Formula; System; Theory; Remark; Result
Fd-3m germanium host with silicon impurities at 3.12% occupancy of the Ge site (1.4×10²¹ cm⁻³); periodic array of neutral dopants, at the undoped r2SCAN lattice, no spin-orbit coupling, conduction band edge taken at L; HSE06 on r²SCAN geometries; not checked against measurements; "doping-induced energy shift of the bottom level of the split CB edge manifold -0.019 eV; unfolding weight of the lowest-energy CBM sublevel 75 %; doping-induced shift of the second-lowest level of the split conduction band edge 0.087 eV; spectral weight of the second-lowest sublevel of the split CBM 25 %"
InAs (F-43m) with C replacing 3.12% of the In atoms (5.6×10²⁰ cm⁻³); periodic array of neutral dopants, at the undoped r2SCAN+rVV10 lattice, no spin-orbit coupling; HSE06 on r²SCAN geometries; "not checked against measurements; its carriers are neither clearly free nor bound; the conduction band edge is ill-defined"; "doping-induced energy shift of the bottom level of the split CB edge manifold -0.459 eV; unfolding weight of the lowest-energy CBM sublevel 69 %; doping-induced shift of the second-lowest level of the split conduction band edge 0.721 eV; spectral weight of the second-lowest sublevel of the split CBM 24 %"
4H-SiC (P63mc) with B on 2.08% of the C sites (1.0×10²¹ cm⁻³); periodic array of neutral dopants, site beside 4 Si (quasi-cubic), at the undoped r2SCAN lattice, site symmetry 3m, no spin-orbit coupling; HSE06 on r²SCAN geometries; "not checked against measurements; another form is close in energy, and other methods may prefer it; its carriers are neither clearly free nor bound"; "energy shift of the lowest minority-spin split CBM level relative to the undoped host 0.027 eV; spectral weight w of the lowest-lying sublevel of the minority-spin conduction-band edge 65 %; minority-spin CB edge shift (doped − undoped), second-lowest split level 0.124 eV; spectral weight of the next-to-lowest minority-spin level formed by the splitting of the bottom of the conduction band 22 %; shift on doping of the third-lowest level into which the conduction band edge splits (minority spin) 0.186 eV; spectral weight of the third-lowest level into which the conduction band edge splits (minority spin) 12 %"
InAs (F-43m) with O replacing 3.12% of the As atoms (5.6×10²⁰ cm⁻³); periodic array of neutral dopants, at the undoped r2SCAN+rVV10 lattice, no spin-orbit coupling; LAK on r²SCAN geometries; "not checked against measurements; its carriers are neither clearly free nor bound; the conduction band edge is ill-defined"; "doping-induced energy shift of the bottom level of the split CB edge manifold -0.602 eV; unfolding weight of the lowest-energy CBM sublevel 62 %; doping-induced shift of the second-lowest level of the split conduction band edge 0.618 eV; spectral weight of the second-lowest sublevel of the split CBM 31 %"
4H-SiC (P63mc) with Te on 1.56% of the Si sites (7.6×10²⁰ cm⁻³); periodic array of neutral dopants, site beside 4 C (hexagonal), at the undoped r2SCAN lattice, site symmetry 3m, no spin-orbit coupling; r²SCAN; "not checked against measurements; another form is close in energy, and other methods may prefer it"; "doping-induced energy shift of the bottom level of the split CB edge manifold -1.063 eV; unfolding weight of the lowest-energy CBM sublevel 9 %; doping-induced shift of the second-lowest level of the split conduction band edge -0.038 eV; spectral weight of the second-lowest sublevel of the split CBM 65 %; ΔE on doping (3rd-lowest sublevel of the split CB edge) 0.046 eV; spectral weight of the third-lowest level into which the conduction band edge splits 19 %"
R3m-phase InGaZnO₄ doped on the In site at Sb/(Sb + In) = 25 at.% (3.1×10²¹ Sb atoms/cm³); crystal with Ga and Zn in separate layers, periodic array of neutral dopants, at the undoped r2SCAN lattice, no spin-orbit coupling; TASK on r²SCAN geometries; "not checked against measurements; the conduction band edge is ill-defined"; "doping-induced energy shift of the bottom level of the split CB edge manifold -1.680 eV; unfolding weight of the lowest-energy CBM sublevel 45 %; doping-induced shift of the second-lowest level of the split conduction band edge 0.894 eV; spectral weight of the second-lowest sublevel of the split CBM 51 %"
4H-SiC:Sn (P63mc, [Sn] = 1.3×10²¹ cm⁻³, 2.78% of Si sites); periodic array of neutral dopants, site beside 4 C (hexagonal), at the undoped r2SCAN lattice, site symmetry 3m, no spin-orbit coupling; HSE06 on r²SCAN geometries; "not checked against measurements; another form is close in energy, and other methods may prefer it"; "doping-induced energy shift of the bottom level of the split CB edge manifold 0.001 eV; unfolding weight of the lowest-energy CBM sublevel 90 %; doping-induced shift of the second-lowest level of the split conduction band edge 0.167 eV; spectral weight of the second-lowest sublevel of the split CBM 8 %"
2H-MoSe₂:Nb (P63/mmc, 12.5% Mo-site substitution, [Nb] = 2.0×10²¹ cm⁻³); bulk layered crystal, periodic array of neutral dopants, at the undoped r2SCAN+rVV10 lattice, no spin-orbit coupling; TASK on r²SCAN+rVV10 geometries; not checked against measurements; "energy shift of the lowest minority-spin split CBM level relative to the undoped host 0.080 eV; spectral weight w of the lowest-lying sublevel of the minority-spin conduction-band edge 79 %; minority-spin CB edge shift (doped − undoped), second-lowest split level 0.184 eV; spectral weight of the next-to-lowest minority-spin level formed by the splitting of the bottom of the conduction band 11 %"